First-principles data

r²SCAN run on fluorinated MgO(111), with 13.1 bridging F per nm², recoil ejection of MgF from the surface, kick along the outward normal to the group MgF as a whole with ligands that it shared with its neighbours, which has 3 Mg-O, 2 Mg-F and 2 F-Mg bonds to the surface and whose Mg lies 0.96 Å below the highest atom, 0.91 nm² cell at 0 K finished: mean length of its Mg-O bonds to the surface (before the kick) = 2.10 Å, mean length of its Mg-F bonds to the surface (before the kick) = 1.96 Å, mean length of its F-Mg bonds to the surface (before the kick) = 1.96 Å, Mg-F bond length within the group (before the kick) = 1.96 Å, Σq_Bader of the group before the kick = 0.82 e, Bader partial charge on the recoil magnesium atom before it is kicked = 1.68 e